- wurtzite GaN (P63mc), B on Ga's site next to a vacancy of Ga, charge -2, spin 1/2, about C1 symmetry, nucleus: Ga with 4 N at 1.93 to 2.00 Å, 2.0 Å from the atom with the most spin: r²SCAN on HSE06 geometries (remark: the sign means little, as η is near 1) quadrupole coupling eQVzz/h of ⁶⁹Ga -16.3 MHz